DFT results

r²SCAN on HSE06 geometries predicts that Mo on Zr's site in monoclinic ZrO2 (P21/c) (charge -1, spin 3/2, about C1 symmetry, nucleus: Mo with 6 O at 2.03 to 2.25 Å, part of the defect and with the most spin) has a net spin on the atom (in its Voronoi cell) of 2.384 electrons.
DD-PBE0 on HSE06 geometries predicts that Sc on Al's site next to a vacancy of Al in wurtzite AlN (P63mc) (charge 0, spin 3/2, about Cs symmetry, nucleus: Al with 4 N at 1.87 to 1.89 Å, 1.87 Å from the atom with the most spin, mean of 2 alike, the higher in isotropic coupling's size of 2 such) has a net spin on the atom (in its Voronoi cell) of -0.001 electrons.